{"formula": "ScNi₂BiO₆", "sg": "R3", "case": "temp. 600 K", "xc": "r2SCAN+U", "lattice thermal conductivity (a) [W/(m K)]": 4.8, "lattice thermal conductivity (b) [W/(m K)]": 4.8, "lattice thermal conductivity (c) [W/(m K)]": 5.1}
{"formula": "SnGa₂MgN₄", "sg": "I4̄2m", "xc": "r2SCAN meta-GGA", "volume [Å³/atom]": 12.6}